{"compound": "free-standing (110) slab of cubic (Fm-3m) HfO2 with 8 cation layers", "system": "double-sided H2O adsorption, 2 per side per 36 Å² cell", "method": "r2SCAN+rVV10", "remark": "not checked against measurements", "ΔE_bulk of the parent phase relative to the m-phase (P21/c) [meV per cation]": 203.1}
{"compound": "isolated slab with 5 metal-atom layers built from bulk ferroelectric Pca21 Hf0.5Zr0.5O2 in the (111) orientation", "system": "c as the polar axis, Hf layers alternating with Zr layers, 45 Å² surface cell with 2 H⁺ bound to the negative side and 2 OH⁻ to the positive side", "method": "one-shot HSE06 on r2SCAN+rVV10 orbitals and geometries", "remark": "not checked against measurements", "ΔE_bulk of the parent phase relative to the m-phase (P21/c) [meV per cation]": 66.1}
{"compound": "a free-standing (001) film of 2 cation layers cut from polar orthorhombic (Pca21) ZrO2", "system": "polar axis c, with 1 × (OH⁻ added on the positive face and H⁺ added on the negative face) per 27 Å² cell", "method": "one-shot HSE06 on r2SCAN+rVV10 orbitals and geometries", "remark": "not checked against measurements", "ΔE_bulk of the parent phase relative to the m-phase (P21/c) [meV per cation]": 62.4}